Calculated properties

Calculations on a (100)-cut slab of Pd2InSb (about 8 Å thick (on the ordered crystal's own axes), with Au for the outermost In) with PBE yield an electronic DOS in a window of about ±0.2 eV centered on the Fermi energy of 0.607 states/eV per atom.
With PBEsol, we obtain for the (010) facet of CaSn (space group Cmcm) (16.9 Å film) an electronic DOS in a window of about ±0.2 eV centered on the Fermi energy of 0.483 states/eV per atom.